{"formula": "tetragonal Cu4As", "sg": "No. 87", "case": "+2.4% uniaxial strain along [110], other dimensions held", "xc": "DFT (r2SCAN)", "mean distance to the nearest neighbour [Å]": 2.559, "shortest distance from As to its first shell of neighbours [Å]": 2.564, "longest distance from As to its first shell of neighbours [Å]": 2.672}
{"formula": "tetragonal YCuIn5", "sg": "No. 123", "xc": "optB88-vdW", "formation energy [eV/atom]": -0.21}
{"formula": "orthorhombic Ag2CdGeS2Te2", "sg": "No. 42", "xc": "BEEF-vdW", "formation energy [eV/atom]": -0.24}
{"formula": "tetragonal ordered Sc3ZnAl0.5In1.5", "sg": "No. 107", "xc": "DFT (r2SCAN)", "formation energy [eV/atom]": -0.50}
{"formula": "tetragonal ordered Mg3Ga0.5Al0.5", "sg": "No. 123", "xc": "PET-MAD-S 1.6 (machine-learned potential)", "lowest optical phonon at the zone centre (negative if imaginary) [cm⁻¹]": 105.3}
{"formula": "monoclinic BaSb2Bi", "sg": "No. 12", "xc": "r2SCAN+D3(BJ)-ATM", "volume [Å³/atom]": 36.6}
{"formula": "rhombohedral CsRb2LaI6", "sg": "No. 146", "xc": "DFT (PBEsol)", "remark": "without LO-TO splitting", "highest zone-center phonon [cm-1]": 132}
{"formula": "HfTaSe2Te2", "sg": "P2/m", "xc": "r2SCAN+D3(BJ)", "volume [Å³/atom]": 26.2}
{"formula": "rhombohedral HfNbC2", "sg": "No. 166", "case": "+2% biaxial strain in the (11-20) plane", "xc": "DFT (PBEsol)", "mean Fermi velocity [10⁵ m/s]": 6.198, "Drude plasma energy (mean over directions) [eV]": 5.706, "resistivity times mean free path, ρλ (mean over directions) [10⁻¹⁶ Ω m²]": 10.27, "energy relative to the unstrained cell [meV/atom]": 17.04, "mean in-plane stress, positive in tension [GPa]": 11.51}
{"formula": "YScAg2", "sg": "Fm-3m", "xc": "DFT (PBEsol)", "lowest optical phonon at the zone centre (negative if imaginary) [cm⁻¹]": 65.48}
{"formula": "CaLaAgCu", "sg": "F-43m", "xc": "DFT (PBEsol)", "remark": "without LO-TO splitting", "highest zone-center phonon [cm-1]": 173}
{"formula": "cubic TaRuCoZn", "sg": "No. 216", "xc": "SevenNet-l3i5 (machine-learned potential)", "lowest optical phonon at the zone centre (negative if imaginary) [cm⁻¹]": 122.8}
{"formula": "rhombohedral Sn2AsS", "sg": "No. 166", "case": "-3.6% uniaxial strain along [11-20]", "xc": "hybrid DFT (HSE06)", "lowest optical phonon at the zone centre (negative if imaginary) [cm⁻¹]": -62.87}
{"formula": "tetragonal Ba4BiTe2Br", "sg": "No. 139", "xc": "GAM", "elastic Debye temperature [K]": 153.4}
{"formula": "tetragonal AgIn2AsSe2", "sg": "No. 119", "xc": "optB88-vdW", "elastic constant C44 [GPa]": 15.06, "Poisson's ratio (Hill average)": 0.366, "longitudinal speed of sound in a polycrystal [km/s]": 3.450, "transverse speed of sound in a polycrystal [km/s]": 1.585, "elastic Debye temperature [K]": 171.8}
{"formula": "Ti6AgSb2", "sg": "P-62m", "xc": "DFT (r2SCAN)", "resistivity at 300 K [μΩ cm]": 78.9}